DFT results

Ge<sub>3</sub>Si<sub>2</sub>Sn (Cmc2<sub>1</sub>, No. 36) / r2SCAN / calculated band gap: 0.00 eV
O<sub>2</sub>Sr (Immm, No. 71), (100)-oriented surface, 10.5 Å slab / GW (G0W0 from r²SCAN) (remark: doubtful) / calculated band gap: 4.08 eV